With CCSD(T)//ωB97X-D3(BJ), we obtain for the metathesis reaction MoOCl3 + SiH(CH3)3 → MoH(O)Cl2 + SiCl(CH3)3 in the gas phase (remark: not checked against measurements) a reaction enthalpy at 298 K of -28.4 kJ/mol. Calculations on the gas-phase reaction SeH(NH2) → Se + NH3 with CCSD(T)//PBE0-D3(BJ) (remark: not checked against measurements) yield a reaction enthalpy at 298 K of 96.3 kJ/mol. With CCSD(T)//PBE0-D3(BJ), we obtain for the gas-phase reaction SbH2(SiH3) → SbH + SiH4 (remark: not checked against measurements) a reaction enthalpy at 298 K of 114.3 kJ/mol. Calculations on the gas-phase silylation RhCl(CO)2 + SiHCl3 → Rh(SiCl3)(CO)2 + HCl with ωB97M-V//ωB97X-D3(BJ) (remark: not checked against measurements) yield a reaction enthalpy at 298 K of 5.6 kJ/mol, a Gibbs energy of reaction at 100 °C and 1 bar of 15.7 kJ/mol, a Gibbs energy of reaction at 200 °C and 1 bar of 19.0 kJ/mol, a Gibbs energy of reaction at 300 °C and 1 bar of 22.2 kJ/mol and a Gibbs energy of reaction at 400 °C and 1 bar of 25.5 kJ/mol.